Within HSE06 on r2SCAN geometries, an O atom (bonded to 2 In and 2 Zn; 2.77 Å from the defect) at interstitial H (charge -1; as H on metal; nearest metals Zn at 1.6 Å, Ga at 1.9 Å, Zn at 2.7 Å, Zn at 3.0 Å and Zn at 3.6 Å) in non-crystalline InGaZnO4 (remark: such values missed their lab check; a learned potential made the glass; usually not the lowest form at this charge) is found to have a quadrupole coupling C_Q of ¹⁷O of -2.64 MHz.